Calculated properties

Compound & Space group & Case & Method & Result \\
\hline
FeRu$_{3}$Ga$_{12}$ & Amm2, orthorhombic & (001) in-plane biaxial strain of +1.2% & HSE & longest distance from Ru to its first shell of neighbours 2.909 Å; strain normal to the (001) plane -0.662 % \\
VRu$_{2}$ & Immm, orthorhombic & - & r²SCAN & longest distance from Ru to its first shell of neighbours 2.730 Å \\